Compound, Space group, Theory, E_form [eV atom⁻¹]
SnKSb, P63mc, PET-OMAD-S (machine-learned potential), -0.3
MoWS4, P-6m2, rVV10, -0.9